Computed values

Compound  Symmetry  Case  Functional  Remark  Result  experiment
SnSi3O8  P3, No. 143  -  r²SCAN  -  density 2.620 g/cm³; mean distance to the nearest neighbour 1.635 Å; lattice constant a 5.187 Å; lattice constant c 9.003 Å; mean distance from the Sn site to its 4 nearest neighbours 1.925 Å  -
Al2ScGaO6  Pmma, No. 51  Pmma order with 67% unlike pairs  AM05  -  mean electron mass 0.47 electron masses  -
NiPd2Zn  P4/mmm  -  GGA-PBEsol  doubtful  spin polarisation near the Fermi level -26.64 %; largest spin moment on one atom 0.275 μB  -
Zn2SSe  P3m1, No. 156  +0.75% uniaxial strain along [11-20]  GGA-PBE  -  lattice constant a 3.947 Å; lattice constant c 6.476 Å; density 4.572 g/cm³; mean distance to the nearest neighbour 2.392 Å; shortest distance from Zn to its first shell of neighbours 2.361 Å; longest distance from Zn to its first shell of neighbours 2.489 Å  -
Sn4S7Se  P3m1, No. 156  -  PET-MAD-S 1.6+D3(BJ) (machine-learned potential)  without LO-TO splitting  top optical phonon 368 cm⁻¹  -
baddeleyite-type NbNO  P21/c  +3% uniaxial strain along [001]  PET-MAD-S 1.6 (machine-learned potential)  -  energy relative to the unstrained cell 11.90 meV/atom; uniaxial stress, positive in tension 11.55 GPa  -
PtNi  P-6m2, No. 187  -  EAM (force field)  -  volume 13 Å³ per atom  -
AlB3N2Sb2  Cm, No. 8  -  vdW-DF2  -  density of states within about 0.2 eV of the Fermi level 0.210 states/eV per atom  -
Ga3Y  Pm-3m, No. 221  -  r²SCAN  -  volume 19 Å³ per atom  -
tiemannite (HgSe)  -  -  PBE+D3  -  bulk modulus 48 GPa  bulk modulus 50 GPa (zincblende)
MnInZn4O7  P6_3/mmc, No. 194  -  PBE+U  -  largest spin moment on one atom 3.920 μB  -
NbZrHf2O8  Pmm2, No. 25  -1.5% biaxial strain in the (001) plane  GGA-PBEsol  doubtful  density of states within about 0.4 eV of the Fermi level 0.265 states/eV per atom  -
Zr3PbC2Ge2  Cmm2, No. 35  -  GGA-PBEsol  doubtful: it includes the strain energy of another functional's geometry  energy of formation 0.2 eV per atom  -
AuNaF4  I4/mcm, No. 140  -  HSE06@PBE  -  calculated band gap 4.1 eV  -
hcp Zn  -  +2% uniaxial strain along [0001], other dimensions held  GGA-PBE  -  density of states within about 0.2 eV of the Fermi level 0.194 states/eV per atom; uniaxial stress, positive in tension 2.333 GPa  -
RuTiPb2O6  P4/mmm, No. 123  -  TPSS  -  net moment 0.1 μB per atom  -